DFT results

| Compound | Space group | System | Method | Strain energy E_s [meV atom⁻¹] | Mean biaxial stress (tension positive) [GPa] |
|---|---|---|---|---|---|
| ordered Sn0.5Ge0.25Si0.25 | R3m, No. 160 | ε_biax = +3.6% in the (0001) plane, all other strains zero | DFT (PBEsol) | 29.20 | 4.141 |